{"formula": "aqueous [Ga(NH3)(OH)(H2O)4]²⁺", "case": "octahedral, singlet", "xc": "B3LYP-D4/C-PCM with 12 explicit outer waters", "mean length of the Ga–ammine bonds [Å]": 2.061, "average Ga–O(hydroxide) bond length [Å]": 1.900, "⟨r(Ga–OH2)⟩ [Å]": 2.044, "count of donated hydrogen bonds to outer-sphere water": 9, "number of solute–outer water hydrogen bonds with the solute as acceptor": 2}
{"formula": "aqueous-phase [Ga(NH₃)₂(H₂O)₄]3+", "case": "octahedral, singlet", "xc": "B3LYP-D4/C-PCM with 12 explicit outer waters", "mean length of the Ga–ammine bonds [Å]": 2.050, "⟨r(Ga–OH2)⟩ [Å]": 2.031, "count of donated hydrogen bonds to outer-sphere water": 11, "number of solute–outer water hydrogen bonds with the solute as acceptor": 2}